Calculated properties

At the r²SCAN + SOC level, holes in YAl3O6 in C2/c shows a Seebeck coefficient α for a doping density of 1e+18/cm³ at 900 K of 780 μV/K, a Seebeck coefficient α for a doping density of 1e+19/cm³ at 900 K of 582 μV/K, a Seebeck coefficient α for a doping density of 1e+20/cm³ at 900 K of 384 μV/K and a Seebeck coefficient α for a doping density of 1e+21/cm³ at 900 K of 188 μV/K.

According to HSE06 + SOC, CB electrons in Rb6Si2O7 in #14 has a Seebeck coefficient α for a doping density of 1e+18/cm³ at 900 K of -528 μV/K, a Seebeck coefficient α for a doping density of 1e+19/cm³ at 900 K of -332 μV/K and a Seebeck coefficient α for a doping density of 1e+20/cm³ at 900 K of -151 μV/K.

At the r²SCAN + SOC level, holes in Mg3Zr2TiN6 in C2/m (remark: The undoped crystal's own electrons and holes change the coefficient by 10 μV/K or more up to 10¹⁸ per cm³ at 900 K, and the second set's often at heavier doping and lower temperature too. Those values hang on the gap, and on giving electrons and holes the same relaxation time. r2SCAN usually makes a gap too narrow. HSE06 gives these bands a gap of 1.72 eV) shows a Seebeck coefficient α for a doping density of 1e+18/cm³ at 900 K of 638 μV/K, a Seebeck coefficient α for a doping density of 1e+19/cm³ at 900 K of 548 μV/K, a Seebeck coefficient α for a doping density of 1e+20/cm³ at 900 K of 354 μV/K and a Seebeck coefficient α for a doping density of 1e+21/cm³ at 900 K of 171 μV/K.

At the r²SCAN + SOC level, CB electrons in Sb2Se2S in #160 (remark: The undoped crystal's own electrons and holes change the coefficient by 10 μV/K or more up to 10¹⁸ per cm³ at 600 K and up to 10¹⁹ at 900 K, and the second set's often at heavier doping and lower temperature too. Those values hang on the gap, and on giving electrons and holes the same relaxation time. r2SCAN usually makes a gap too narrow. HSE06 gives these bands a gap of 0.55 eV) shows a Seebeck coefficient α for a doping density of 1e+18/cm³ at 900 K of -29 μV/K, a Seebeck coefficient α for a doping density of 1e+19/cm³ at 900 K of -201 μV/K, a Seebeck coefficient α for a doping density of 1e+20/cm³ at 900 K of -173 μV/K and a Seebeck coefficient α for a doping density of 1e+21/cm³ at 900 K of -112 μV/K.

According to r²SCAN + SOC, holes in the valence band of Sr2Sb2O2Se3 in #12 (remark: The undoped crystal's own electrons and holes change the coefficient by 10 μV/K or more up to 10¹⁸ per cm³ at 900 K, and the second set's often at heavier doping and lower temperature too. Those values hang on the gap, and on giving electrons and holes the same relaxation time. r2SCAN usually makes a gap too narrow. HSE06 gives these bands a gap of 1.12 eV) has a Seebeck coefficient α for a doping density of 1e+18/cm³ at 900 K of 484 μV/K, a Seebeck coefficient α for a doping density of 1e+19/cm³ at 900 K of 396 μV/K, a Seebeck coefficient α for a doping density of 1e+20/cm³ at 900 K of 218 μV/K and a Seebeck coefficient α for a doping density of 1e+21/cm³ at 900 K of 84 μV/K.

At the r²SCAN + SOC level, CB electrons in Ba3CaPdO6 in #167 (remark: The electrons are so heavy that they may hop rather than move in bands, which the calculation assumes) shows a Seebeck coefficient α for a doping density of 1e+18/cm³ at 900 K of -834 μV/K, a Seebeck coefficient α for a doping density of 1e+19/cm³ at 900 K of -635 μV/K, a Seebeck coefficient α for a doping density of 1e+20/cm³ at 900 K of -437 μV/K and a Seebeck coefficient α for a doping density of 1e+21/cm³ at 900 K of -236 μV/K.

At the HSE06 + SOC level, CB electrons in Bi2WO4(TeO3)2 in #15 shows a Seebeck coefficient α for a doping density of 1e+18/cm³ at 900 K of -694 μV/K, a Seebeck coefficient α for a doping density of 1e+19/cm³ at 900 K of -496 μV/K, a Seebeck coefficient α for a doping density of 1e+20/cm³ at 900 K of -298 μV/K and a Seebeck coefficient α for a doping density of 1e+21/cm³ at 900 K of -105 μV/K.

At the r²SCAN + SOC level, holes in the valence band of SbAsS3 in #62 shows a Seebeck coefficient α for a doping density of 1e+18/cm³ at 900 K of 748 μV/K, a Seebeck coefficient α for a doping density of 1e+19/cm³ at 900 K of 553 μV/K, a Seebeck coefficient α for a doping density of 1e+20/cm³ at 900 K of 356 μV/K and a Seebeck coefficient α for a doping density of 1e+21/cm³ at 900 K of 166 μV/K.

At the HSE06 + SOC level, holes in the valence band of Ga3AlP4 in #215 shows a Seebeck coefficient α for a doping density of 1e+18/cm³ at 900 K of 693 μV/K, a Seebeck coefficient α for a doping density of 1e+19/cm³ at 900 K of 495 μV/K, a Seebeck coefficient α for a doping density of 1e+20/cm³ at 900 K of 300 μV/K and a Seebeck coefficient α for a doping density of 1e+21/cm³ at 900 K of 125 μV/K.

At the r²SCAN + SOC level, holes in the valence band of Ag3SnP7 in #11 (remark: The undoped crystal's own electrons and holes change the coefficient by 10 μV/K or more up to 10¹⁸ per cm³ at 600 K and up to 10¹⁹ at 900 K, and the second set's often at heavier doping and lower temperature too. Those values hang on the gap, and on giving electrons and holes the same relaxation time. r2SCAN usually makes a gap too narrow. HSE06 gives these bands a gap of 1.09 eV) shows a Seebeck coefficient α for a doping density of 1e+18/cm³ at 900 K of 51 μV/K, a Seebeck coefficient α for a doping density of 1e+19/cm³ at 900 K of 426 μV/K, a Seebeck coefficient α for a doping density of 1e+20/cm³ at 900 K of 288 μV/K and a Seebeck coefficient α for a doping density of 1e+21/cm³ at 900 K of 117 μV/K.

According to HSE06 + SOC, CB electrons in Pd3V2S8 in #164 has a Seebeck coefficient α for a doping density of 1e+18/cm³ at 900 K of -694 μV/K, a Seebeck coefficient α for a doping density of 1e+19/cm³ at 900 K of -496 μV/K, a Seebeck coefficient α for a doping density of 1e+20/cm³ at 900 K of -300 μV/K and a Seebeck coefficient α for a doping density of 1e+21/cm³ at 900 K of -117 μV/K.

According to HSE06 + SOC, holes in the valence band of BiInSeS2 in #11 has a Seebeck coefficient α for a doping density of 1e+18/cm³ at 900 K of 770 μV/K, a Seebeck coefficient α for a doping density of 1e+19/cm³ at 900 K of 583 μV/K, a Seebeck coefficient α for a doping density of 1e+20/cm³ at 900 K of 385 μV/K and a Seebeck coefficient α for a doping density of 1e+21/cm³ at 900 K of 188 μV/K.

At the HSE06 + SOC level, holes in the valence band of Sr2Zn2O2TeS in #156 shows a Seebeck coefficient α for a doping density of 1e+18/cm³ at 900 K of 519 μV/K, a Seebeck coefficient α for a doping density of 1e+19/cm³ at 900 K of 321 μV/K and a Seebeck coefficient α for a doping density of 1e+20/cm³ at 900 K of 132 μV/K.

At the r²SCAN + SOC level, CB electrons in matsubaraite (Sr4Ti5Si4O22) in #12 shows a Seebeck coefficient α for a doping density of 1e+18/cm³ at 900 K of -622 μV/K, a Seebeck coefficient α for a doping density of 1e+19/cm³ at 900 K of -424 μV/K, a Seebeck coefficient α for a doping density of 1e+20/cm³ at 900 K of -226 μV/K and a Seebeck coefficient α for a doping density of 1e+21/cm³ at 900 K of -57 μV/K.

At the r²SCAN + SOC level, CB electrons in CuScZrS4 in #74 (remark: The undoped crystal's own electrons and holes change the coefficient by 10 μV/K or more up to 10¹⁸ per cm³ at 300 K, up to 10¹⁹ at 600 K and up to 10²⁰ at 900 K, and the second set's often at heavier doping and lower temperature too. Those values hang on the gap, and on giving electrons and holes the same relaxation time. r2SCAN usually makes a gap too narrow. HSE06 gives these bands a gap of 0.74 eV) shows a Seebeck coefficient α for a doping density of 1e+18/cm³ at 900 K of -16 μV/K, a Seebeck coefficient α for a doping density of 1e+19/cm³ at 900 K of -42 μV/K and a Seebeck coefficient α for a doping density of 1e+20/cm³ at 900 K of -126 μV/K.

According to HSE06 + SOC, CB electrons in LaMoO5 in #14 has a Seebeck coefficient α for a doping density of 1e+18/cm³ at 900 K of -760 μV/K, a Seebeck coefficient α for a doping density of 1e+19/cm³ at 900 K of -562 μV/K, a Seebeck coefficient α for a doping density of 1e+20/cm³ at 900 K of -364 μV/K and a Seebeck coefficient α for a doping density of 1e+21/cm³ at 900 K of -169 μV/K.